{"formula": "Si", "case": "defect pair of iron at an interstitial site and gallium on a lattice site, net magnetization 4 μB (q = +1), 3 μB (q = 0)", "xc": "DD-r2SCAN", "remark": "the carrier changes its orbital on the way; such barriers missed their lab check, and real ones can be far lower", "activation barrier for capture of an electron at charge +1, Marcus model [eV]": 2.46, "nonradiative hole capture barrier in the Marcus approximation, charge state 0 before capture [eV]": 0.04}
{"formula": "anatase TiO₂", "case": "nitrogen on the oxygen site, total magnetic moment 2 μB for q = +3 and 1 μB for q = +2, metastable configuration at q = +2", "xc": "DD-r2SCAN", "remark": "one charge is never the lowest (negative U); one vibration describes it poorly; such barriers missed their lab check, and real ones can be far lower", "activation barrier for capture of an electron at charge +3, Marcus model [eV]": 0.01}
{"formula": "bixbyite In₂O₃", "case": "defect pair of hydrogen at an interstitial site and fluorine at an interstitial site, net magnetization 1 μB (q = +1), 0 μB (q = 0)", "xc": "hybrid DFT (HSE06)", "remark": "from an extrapolated curve; such barriers missed their lab check, and real ones can be far lower", "activation barrier for capture of an electron at charge +1, Marcus model [eV]": 0.56}
{"formula": "4H-SiC", "sg": "P6₃mc", "case": "defect pair of a vacancy on the silicon sublattice and phosphorus on the silicon site, hk configuration on Si sites, total magnetic moment 2 μ_B for q = -1 and 1 μ_B for q = -2", "xc": "DD-r2SCAN", "remark": "such barriers missed their lab check, and real ones can be far lower", "activation barrier for capture of an electron at charge -1, Marcus model [eV]": 0.30}
{"formula": "monoclinic ZrO₂", "sg": "P2₁/c", "case": "selenium on the oxygen site, 3-fold Zr-coordinated O site, mean distance 2.09 Å, total magnetic moment 0 μB for q = +2 and 1 μB for q = +1, metastable configuration for q = +2", "xc": "HISS", "remark": "it has rearranged away from the named sites; one charge is never the lowest (negative U); such barriers missed their lab check, and real ones can be far lower", "activation barrier for capture of an electron at charge +2, Marcus model [eV]": 0.06}